First-principles data

Task: estimate the SevenNet-0 (machine-learned potential) result for FeCoNi (P3m1).
Answer: G_Hill 44.59 GPa, E_VRH 120.2 GPa, c11 245.7 GPa, c12 83.68 GPa, c13 64.77 GPa and c33 267.2 GPa
Experiment gives FeCoNi (Fm-3m) a shear modulus of 60 GPa (polycrystal) and a Young's modulus of 162 GPa (polycrystal).

Q: What does MACE-MPA-0 (machine-learned potential) give for Si5Ge3 (P-43m)?
A: The heat of formation is 0.02 eV/atom.

Task: estimate the MACE-MPA-0 (machine-learned potential) result for a neutral vacant Na site (4-fold site) in Na3BN2 (P21/c) (24-atom supercell, referenced to the pure elements).
Answer: defect formation energy 0.93 eV

Task: estimate the DFT-LDA result for the (11-20) surface of TiO (P-6m2) (8.4 Å film).
Answer: N(E) within ~0.2 eV of E_F 0.767 states/eV per atom

Q: What does PET-MAD-S 1.6+D3(BJ) (machine-learned potential) give for a sheet of Sb4SSeTe4 (Cm) (1 monolayer)?
A: The cleavage energy is 0.38 J m⁻².

Task: estimate the HSE06 hybrid DFT result for a neutral Al-on-V antisite in V2AlO4 (I41/amd) (28-atom cell).
Answer: net spin magnetization integrated over the cell 2 μB and highest spin magnetic moment among all atomic sites 2.161 μB

Q: What does DFT (PBEsol) give for W5Mo2 (C2/m)?
A: The lattice constant a is 18.09 Å, the b-axis lattice constant is 4.446 Å, the unit-cell edge length c is 2.724 Å, the mass density is 16.93 g/cc, the average nearest-neighbor distance is 2.722 Å and the conventional-cell β is 95.76 degrees.

Q: What does DFT-LDA give for a neutral vacant C site (site 4 of 5) in SnSi4C5 (Cm) (30-site supercell) (remark: doubtful: the moment doesn't fit the electron count, so bands are partly filled on this k-mesh)?
A: The net spin magnetization integrated over the cell is 1.134 μB and the highest spin magnetic moment among all atomic sites is 0.403 μB.

Task: estimate the DFT-LDA result for a neutral vacant Al site (site 2 of 3) in InGa2Al3N6 (Pm) (24-atom supercell, referenced to the pure elements) (remark: doubtful: it includes the strain energy of another functional's geometry).
Answer: defect formation energy 9.62 eV

Task: estimate the DFT (PBE) result for a neutral vacant C site (site 2 of 3) in TiTaNbC3 (Imm2) (30-site supercell).
Answer: N(E) within ~0.4 eV of E_F 0.307 states/eV per atom

Task: estimate the DFT-LDA result for substitutional Ga on the Si site (site 1 of 3) in Ge5Si3 (P3m1) (dopant: Ga, 8.33%).
Answer: calculated highest occupied to lowest unoccupied eigenvalue gap 0.000 eV

Q: What does HSE06 hybrid DFT give for a neutral vacant Mo site in a sheet of MoS2 (36-site supercell)?
A: The calculated max. energy gap near E_F is 0.705 eV and the calculated highest occupied to lowest unoccupied eigenvalue gap is 0.663 eV.